DFT-LDA predicts that C substituting for N (site 1 of 4) in Mg2GeSiN4 [Pc] (1 in 16) has a ΔE_sub of 4.65 eV.